{"formula": "ordered Cd0.6Zn0.4S", "sg": "R3m, no. 160", "xc": "DFT-r2SCAN", "lattice constant a [Å]": 4.001, "lattice constant c [Å]": 49.71, "density [g/cm³]": 4.542, "mean distance to the nearest neighbour [Å]": 2.428}
{"formula": "YNbS4", "sg": "C2/c, no. 15", "xc": "DFT-PBEsol", "remark": "doubtful: the gap is so narrow that the bands may be inverted", "mean electron mass [m_e]": 0.34}
{"formula": "Ge4Sn2SiC", "sg": "Pm, no. 6", "xc": "DFT-HSE06", "calculated band gap [eV]": 0.00}
{"formula": "HfTiMnPt", "sg": "P4mm", "xc": "DFT-HSE06", "density of states within about 0.2 eV of the Fermi level [states/eV per atom]": 0.379, "mean Fermi velocity [10⁵ m/s]": 5.229}